Crystal	Space group	Case	Functional	Remark	Result
YZrIrO₆	No. 7	-	DFT (r2SCAN)	-	computed energy band gap 0.52 eV
GaZrO₄	No. 1	-	DFT (r2SCAN)	-	computed energy band gap 1.57 eV
CaNiPd₆	No. 225	-	DFT (r2SCAN)	-	crystallographic density D_x 9.90 g/cc; energy relative to the most stable decomposition products 80 meV atom⁻¹; energy of cohesion 4.13 eV atom⁻¹; total DOS at the Fermi energy 0.92 per eV per atom
LiMn₃O₄	No. 65	-	r2SCAN+U	-	heat of formation -2.04 eV atom⁻¹
GdGaO₂	No. 59	-	DFT (r2SCAN)	-	maximum local magnetic moment 6.83 μ_B; net magnetization 0.00 T; spin polarization ratio at the Fermi energy (absolute value) 0.00 %; energy change from FM to the most stable non-FM ordering -5 meV per magnetic atom
Z-phase CrTaN	No. 129	-	DFT (r2SCAN)	-	modulus of rigidity (G) 181 GPa; modulus of elasticity in tension 444 GPa
BaReO₃(11-22) surface	No. 194	-	DFT (r2SCAN)	-	surface energy σ 1.20 J m⁻²
La₂CuFeO₆	No. 31	-	r2SCAN+U	-	volume per atom 11.9 A^3/atom
Ti₂Mn₂GaC₃	No. 194	-	DFT (r2SCAN)	-	crystallographic density D_x 6.01 g/cc; energy relative to the most stable decomposition products -7 meV atom⁻¹; energy of cohesion 5.77 eV atom⁻¹; total DOS at the Fermi energy 0.26 per eV per atom
Ba₂Mn₂NiZn₄Ge₃As₂	No. 139	-	DFT (r2SCAN)	-	maximum local magnetic moment 3.97 μ_B; net magnetization 0.00 T; spin polarization ratio at the Fermi energy (absolute value) 0.00 %; energy change from FM to the most stable non-FM ordering -374.5 meV per magnetic atom
ScSiO3	C2/c	-	DFT (r2SCAN)	-	heat of formation -3.15 eV atom⁻¹
Cs₆GaSb₃	No. 11	-	r2SCAN+rVV10	-	heat of formation -0.63 eV atom⁻¹
BiPo₂O₅F	No. 156	-	DFT (r2SCAN)	-	crystallographic density D_x 9.44 g/cc; energy relative to the most stable decomposition products 89 meV atom⁻¹; energy of cohesion 3.70 eV atom⁻¹
YCr2As3	P63/mcm	-	r2SCAN+rVV10	-	computed energy band gap 0.00 eV
Ta₂₆Ge	No. 229	ISPIN = 1	DFT (r2SCAN)	-	crystallographic density D_x 16.35 g/cc; energy of cohesion 7.81 eV atom⁻¹; total DOS at the Fermi energy 1.182 per eV per atom
LaBiPdS5	Pca21	-	r2SCAN+rVV10	-	computed energy band gap 0.81 eV
Mo₃Mn(103) surface	No. 123	-	DFT (r2SCAN)	-	workfunction 4.31 eV
Y₅C	No. 164	-	DFT (r2SCAN)	the magnetic order is undecided	net spin moment 0.38 μB per atom
Ac2MgAgSbAs2	R3m	-	r2SCAN+rVV10	-	modulus of rigidity (G) 32 GPa; modulus of elasticity in tension 83 GPa
InGa₂Ge₃	No. 160	-	DFT (r2SCAN)	-	volume per atom 22.9 A^3/atom
MnFe₂Pd	No. 71	-	DFT (r2SCAN)	-	crystallographic density D_x 8.38 g/cc; energy relative to the most stable decomposition products 203 meV atom⁻¹; energy of cohesion 4.23 eV atom⁻¹; total DOS at the Fermi energy 0.40 per eV per atom
NbCrCo2	F-43m	-	DFT (r2SCAN)	-	maximum local magnetic moment 2.08 μ_B; net magnetization 1.11 T; spin polarization ratio at the Fermi energy (absolute value) 65 %; energy change from FM to the most stable non-FM ordering 69 meV per magnetic atom
Ag₂PtMoTe₆	No. 143	-	r2SCAN+rVV10	-	crystallographic density D_x 8.23 g/cc; energy relative to the most stable decomposition products 43 meV atom⁻¹; energy of cohesion 3.55 eV atom⁻¹; total DOS at the Fermi energy 0.39 per eV per atom
ZnWN2	R3m	-	DFT (r2SCAN)	-	bulk modulus B_0 273 GPa
HfTi7	Im-3m	(310) surface	DFT (r2SCAN)	perhaps lowered by a distortion	surface energy σ 1.86 J m⁻²
Sb₂O	No. 166	-	HSE06 with spin-orbit coupling	-	HSE06 energy gap without minus with spin-orbit interaction 0.00 eV; non-SOC HSE06 bandgap 0.00 eV
LuFeBC	No. 6	-	DFT (r2SCAN)	-	volume per atom 12.2 A^3/atom
CsFeO₂	No. 19	-	hybrid DFT (HSE06)	-	computed energy band gap 4.77 eV
Ta₂MoFe₆	No. 194	-	DFT (r2SCAN)	-	bulk modulus B_0 198 GPa
Ca5P3	Cmcm	(100) surface	r2SCAN+rVV10	-	workfunction 2.95 eV
WMnCo₂	No. 11	-	DFT (r2SCAN)	-	maximum local magnetic moment 3.19 μ_B; net magnetization 0.00 T; spin polarization ratio at the Fermi energy (absolute value) 0.00 %; energy change from FM to the most stable non-FM ordering -27 meV per magnetic atom
Cr₄SeS₅	No. 5	-	hybrid DFT (HSE06)	-	computed energy band gap 0.82 eV